r2SCAN+rVV10 gives monoclinic PuNaK$_2$Br$_6$ in #14 a volumetric mass density of 4.18 g/cc.